At the r2SCAN+rVV10 level, Rb$_{2}$O (space group I4$_{1}$/amd, tetragonal) shows an energy of formation of -1.01 eV/atom. Experimentally, Rb2O (antifluorite, Fm-3m) has a formation enthalpy of -330 kJ/mol (298 K).
At the DFT (PBE) level, Cr2PtAu (space group Pmmm) shows an energy of formation of -0.12 eV/atom.
According to r2SCAN+rVV10, YKCs$_{2}$Br$_{6}$ (space group Fm-3m, cubic) has an energy of formation of -2.11 eV/atom.
At the r2SCAN+U level, CoGeO3 (space group Fdd2) shows an energy of formation of -1.46 eV/atom.
At the r2SCAN meta-GGA level, ZnP$_{4}$ (space group P4$_{1}$2$_{1}$2, tetragonal) shows an energy of formation of -0.15 eV/atom.
At the HSE06 hybrid DFT level, PbAg$_{2}$S$_{2}$ (space group P-3m1, trigonal) shows an energy of formation of -0.29 eV/atom.
According to r2SCAN meta-GGA, BaCsP (space group F-43m, cubic) has an energy of formation of -0.71 eV/atom.
At the HSE06 hybrid DFT level, BaCu2Se2 (space group I4/mmm) shows an energy of formation of -1.08 eV/atom.
According to r2SCAN meta-GGA, LiPdAs (space group P63/mmc) has an energy of formation of -0.56 eV/atom.
At the DFT (PBEsol) level, SrMoO3 (space group Pm-3m) shows an energy of formation of -2.50 eV/atom.
According to r2SCAN meta-GGA, Co3Ga2Sn (space group P-6m2) has an energy of formation of -0.08 eV/atom.
According to r2SCAN meta-GGA, ZnSiN$_{2}$ (space group I-42d, tetragonal) has an energy of formation of -0.96 eV/atom.